Simulation summary

With r2SCAN, we obtain for FeSi-type AlPd a mean energy of a set of vacancies of 1.69 eV. Calculations on ZnCu2GeTe2S2 (space group #5) with r2SCAN yield an energy of the cheapest swap of two unlike atoms of 0.15 eV. Calculations on SmAgZnP2 (space group P3m1) with HSE06 yield an energy of formation of -0.8 eV/atom. Calculations on P4O6 (space group #11) with HSE06+D3 yield a calculated band gap of 4.8 eV. With r²SCAN+rVV10, we obtain for Zn3Mg8PbTe12 (space group #1) a bulk modulus of 39 GPa. With r²SCAN+U, we obtain for MnNiAg2O4 (space group #10) a density of 6.93 g/cm³ and an energy above competing phases of -52 meV/atom. Calculations on a (101)-oriented surface of GaFeMn4 (space group #12) with r2SCAN yield a surface energy of 1.8 J/m2. Calculations on a (010)-oriented surface of RuSn11Ba4O16 (space group #1) with r2SCAN yield a surface energy of 0.3 J/m2. Calculations on defect chalcopyrite CdGa2Te4 (space group I-4) with DD-r²SCANH with spin-orbit coupling yield an excess of the least direct gap over the band gap by DD-r2SCANH of 0.04 eV. With r²SCAN+U, we obtain for MoSc3O6 (space group #148) an energy of formation of -3.4 eV/atom. Calculations on a (201)-oriented surface of Ta3HfC4 (space group #65) with r2SCAN yield a work function of 3.4 eV. Calculations on CaTlCl3 (space group #62) with r²SCAN+rVV10 yield a shear modulus of 11 GPa and a Young's modulus of 30 GPa. With r²SCAN+rVV10, we obtain for a (011)-oriented surface of TiBa2O4 (space group #14) a surface energy of 0.8 J/m2. Calculations on In2Zn3F8 (space group #12) with r²SCAN+rVV10 yield a net moment of 0.0 μB/atom. With PBEsol against the same mixture relaxed again, we obtain for Ni4Li3Ge2 (space group #164) (compare: mixture) an energy in PBEsol above the mixture of its competing phases of 12 meV per atom. With r2SCAN, we obtain for a (102)-oriented surface of Cu4CeSi3 (space group #123) an adsorption energy of H by r2SCAN of -0.485 eV, an adsorption energy of CO by r2SCAN of -1.12 eV and an adsorption energy of H less that of CO by r2SCAN of 0.64 eV.